Within optB86b-vdW, tetragonal TaMnPt2 [P4/mmm] (remark: doubtful: the average over energy may be far from the value at the Fermi level itself, and can even change the other way) is found to have a density of states within about 0.4 eV of the Fermi level of 0.479 states/eV per atom and a spin polarisation near the Fermi level of -49.72 %.

Within optB88-vdW, the neutral Pt_Ga defect in monoclinic Rh6PtGa [C2/m] (32-atom supercell, elemental reference states) (remark: doubtful: it includes the strain energy of another functional's geometry) is found to have a formation energy of 0.96 eV.